DFT results

1. Rh2AgSn4 [R-3m], (10-11) surface, 7.3 Å film: r2SCAN+D3(BJ) DOS within ~0.2 eV of EF 0.498 states/eV per atom
2. YMoO3 [Pnma]: HISS (remark: not the ground state) largest single-site spin moment (m_max) 1.977 Bohr magnetons
3. AuBiOS [Cmme]: DFT (PBEsol) bulk elastic modulus 91 GPa
4. MgCd₂HgTe₄ [Pm]: GAM calculated largest eigenvalue gap in the neighborhood of the Fermi level 0.362 eV, calculated HOMO-LUMO energy gap ΔEHL 0.362 eV
5. In₂Bi₂SSeTe₄ [Cm]: rVV10 formation energy per atom -0.28 eV per atom
6. NbS₂Br₂ [C2/m], 2D form, 1 ML: r2SCAN+D3(BJ) calculated smallest valence-to-conduction band gap at the same k-point 1.905 eV
7. PdCuTe₄ [P2/m], P replacing Te (next to 1 Cu and 2 Pd), 1 out of 32: r2SCAN+SOC DOS within ~0.4 eV of EF 0.492 states/eV per atom
8. MoCr₃Rh₄ [I4/mmm], (100) face, 3.7 Å thick: DFT (PBEsol) (remark: not the ground state) vacuum work function 4.79 eV
9. MgGa₂ [I4/mmm]: DFT-LDA DOS within ~0.4 eV of EF 0.396 states/eV per atom
10. CdSn₃Zn₂O₆ [Pm], neutral vacant Zn site (4-fold site), supercell of 24 atoms: DFT-LDA calculated largest eigenvalue gap in the neighborhood of the Fermi level 0.639 eV, calculated HOMO-LUMO energy gap ΔEHL 0.639 eV
11. Al₇BSb₈ [Imm2]: r2SCAN meta-GGA electron effective mass 0.18 mₑ
12. CuNiSbS₃ [P2₁2₁2₁], (010) face, 7.4 Å thick: r2SCAN meta-GGA average nearest-neighbour interatomic distance 2.237 Å, film thickness (nucleus to nucleus) 5.935 Å, separation of the closest pair of atoms 2.110 Å
13. Gd3YO6 [R-3], Pb substituting for Y (site 2 of 2), 1 in 4: DFT (PBEsol) largest single-site spin moment (m_max) 6.844 Bohr magnetons
14. Ti₃WRu₂, film, in (110) orientation,, thickness ≈ 9 Å: rev-vdW-DF2 DOS within ~0.2 eV of EF 1.040 states/eV per atom
15. V₂MoIr [Fm-3m]: BLYP DOS within ~0.4 eV of EF 1.244 states/eV per atom
16. PdNiSn₂ [P-3m1], (10-10) face, 13.9 Å thick: r2SCAN meta-GGA γ_surf 1.09 J m-2
17. La₂WN₄ [Fddd], (001) face, 6.6 Å thick: BEEF-vdW CBM depth below vacuum 3.78 eV
18. Bi₂InSe₄I [C2/m]: evGW@r2SCAN calculated largest eigenvalue gap in the neighborhood of the Fermi level 2.095 eV, calculated HOMO-LUMO energy gap ΔEHL 2.095 eV
19. TaP [I4₁md], Cl replacing P, 1 out of 18: MS1 (remark: doubtful: it includes the strain energy of another functional's geometry) substitutional energy 2.57 eV
20. Pd₂GeO₆, neutral vacant O site (next to 2 Ge and 1 Pd) in a sheet, supercell of 27 atoms: HSE06 hybrid DFT (remark: doubtful) CBM depth below vacuum 5.90 eV
21. YTi₂Rh₂ [I4/mmm], neutral H interstitial, 25-atom cell, chemical potentials of the pure elements: DFT (PBEsol) formation energy E_f -0.27 eV
22. Ta₂Nb₉ [C2/m], neutral vacant Nb site (site 4 of 5), supercell of 33 atoms: OFR2 DOS within ~0.4 eV of EF 1.366 states/eV per atom
23. BaIr₄Si₄ [I4/m], (001) face, 4.1 Å thick: DFT (PBEsol) γ_surf 1.69 J m-2
24. La₄Y₄BiSb₃ [I4mm]: optB88-vdW calculated bandgap energy 0.00 eV